First-principles data

Cr2Fe2C (space group P4/mmm, #123)
functional: MACE-MPA-0 (machine-learned potential)
remark: without LO-TO splitting
top zone-centre optical mode: 663 1/cm

Zn6SSe4Te (space group P3m1, #156)
functional: MACE-MPA-0 (machine-learned potential)
shear modulus (VRH average): 23.87 GPa
VRH Young's modulus: 62.57 GPa
elastic stiffness c11: 88.02 GPa
elastic stiffness c12: 42.23 GPa
elastic stiffness c13: 31.90 GPa
elastic stiffness c33: 107.6 GPa

Bi2Br3I3, 2D sheet, +2.4% in-plane uniaxial strain perpendicular to the shortest lattice vector
functional: PBE
calculated electronic band gap: 2.7 eV

TiSn3S7Se (space group P3m1)
functional: r²SCAN+rVV10
E_form: -0.8 eV atom⁻¹